Computed values

C3HfTaV (space group P3m1), neutral antisite Ta on the vanadium sublattice (site 2 of 2), pure-element reservoirs, 48-atom supercell | r²SCAN | E_f: -0.7 eV
C4NbTa2V (space group R3m), neutral Nb-site vacancy, pure-element reservoirs, 32-atom supercell | HSE06 (remark: doubtful: it includes the strain energy of another functional's geometry) | E_f: 4.9 eV
CuHfRh2 (space group P4/mmm), neutral antisite Hf on the Cu sublattice, pure-element reservoirs, 32-atom supercell | MACE-MPA-0 (machine-learned potential) | E_f: -0.9 eV
InOY2Zr (space group P4/mmm), neutral antisite Zr on the Y sublattice, pure-element reservoirs, 30-atom supercell | PBEsol | E_f: 0.5 eV
BaCaSn2O6 (space group Pmn21), neutral O vacancy (site 2 of 4), 40-atom cell, from the pure elements | r²SCAN | E_f: 4.7 eV
InScTe2 (space group R3m), neutral In-site vacancy, pure-element reservoirs, 28-atom supercell | MACE-MPA-0 (machine-learned potential) | E_f: 0.1 eV
Cu4Hf3Si4 (space group C2/m), neutral H interstitial, pure-element reservoirs, 33-atom supercell | PBEsol | E_f: 0.5 eV
Ti8C4NO3 (space group R-3m), neutral O vacancy, 32-atom cell, from the pure elements | PBEsol | E_f: 4.6 eV
Mg3Cd5Te8 (space group Pm), neutral Mg vacancy (site 2 of 3), 32-atom cell, from the pure elements | PBEsol | E_f: 3.5 eV
CNTa2 (space group P-3m1), neutral Ta-site vacancy (next to 3 C and 3 N), pure-element reservoirs, 32-atom supercell | HSE06 (remark: doubtful: it includes the strain energy of another functional's geometry) | E_f: 3.5 eV
Pb5CdSe3Te3 (space group P1), neutral Te-on-Pb antisite (next to 5 Se and 1 Te), 24-atom cell, from the pure elements | PET-OMat-S (machine-learned potential) | E_f: 1.5 eV
As2Ga3InN2 (space group Pm), neutral Ga-site vacancy (site 1 of 3), pure-element reservoirs, 32-atom supercell | r2SCAN+SOC (remark: doubtful: it includes the strain energy of another functional's geometry) | E_f: 2.1 eV
Mn2SCl2 (space group C2/m), neutral S-on-Cl antisite, 30-atom cell, from the pure elements | HSE06 (remark: doubtful: it includes the strain energy of another functional's geometry) | E_f: 2.3 eV
CdO (cadmium oxide) (space group Pmmn), neutral O-site vacancy (site 1 of 2), supercell of 24 atoms, under cadmium-rich conditions | PET-OMat-S (machine-learned potential) | E_f: 0.7 eV
N5TaW4 (space group P-6m2), neutral W-site vacancy (site 2 of 2), pure-element reservoirs, 40-atom supercell | PBEsol | E_f: -2.0 eV
Au5Sb3 (space group Pmm2), neutral antisite Au on the Sb sublattice (site 3 of 3), supercell of 32 atoms, under gold-rich conditions | r²SCAN (remark: doubtful: it includes the strain energy of another functional's geometry) | E_f: 0.2 eV
Cu3La2MgZn4 (space group P-4m2), neutral antisite Cu on the Zn sublattice (site 3 of 3), pure-element reservoirs, 30-atom supercell | PBEsol | E_f: 0.2 eV
GeSi7C7Sn (space group Cm), neutral Ge-on-Si antisite (site 5 of 7), 48-atom cell, from the pure elements | PBEsol | E_f: 1.1 eV
IrO8Ti2W (space group Cmm2), neutral Ti-site vacancy (site 2 of 2), pure-element reservoirs, 24-atom supercell | PBEsol (remark: doubtful: the cell isn't fully relaxed) | E_f: 7.9 eV
AgAuMg2 (space group P4/mmm), neutral Au-site vacancy, pure-element reservoirs, 32-atom supercell | r²SCAN | E_f: 1.4 eV
Ga5InP6 (space group P2), neutral antisite In on the Ga sublattice (site 1 of 3), pure-element reservoirs, 24-atom supercell | r²SCAN | E_f: 0.5 eV
TaRu5Al4 (space group P-1), neutral Al-on-Ru antisite (next to 6 Al, 6 Ru and 2 Ta), 30-atom cell, from the pure elements | SevenNet-l3i5 (machine-learned potential) | E_f: 0.6 eV
Al4AsIn2N5 (space group P3m1), neutral Al-site vacancy (site 2 of 4), pure-element reservoirs, 48-atom supercell | r²SCAN (remark: doubtful) | E_f: 0.6 eV
In2Al2AsSb3 (space group P-4m2), neutral Al vacancy, 32-atom cell, from the pure elements | SCAN+rVV10 (remark: doubtful: it includes the strain energy of another functional's geometry) | E_f: 2.9 eV